Crystal, Space group, Case, Method, Work function [eV]
CaLa5Y6, C2/m, "(10-1) surface, ending in CaLa5Y6 over CaLa5Y6", r²SCAN, 3.29
Fe2NiPdN(001) slab, No. 123, "Fe2N-terminated, with NiPd beneath", r²SCAN, 4.10
Cu2SiO3(051) slab, No. 44, "CuO-terminated, with half a layer of O and Si beneath", r²SCAN, 5.77
Sr2Bi2Ti2OF2(101) slab, No. 139, "TiO-terminated, with Sr beneath", r²SCAN, 2.36